Within DFT-PBEsol, BaCaBiBr (R-3m) is found to have a static dielectric constant of 11.4.
MgSc2SnO6 (R3) was studied in DFT-HSE06, where its calculated smallest direct gap equals 5.576 eV.
Within CAM-B3LYP+SOC, K2InCl5 (C2) (same cell size and shape as K2InBr5) is found to have a lowest optical phonon at the zone centre (negative if imaginary) of 39.01 cm⁻¹.
Zr3ScAu4 (I4mm) was studied in OFR2, where its formation energy equals -0.60 eV per atom.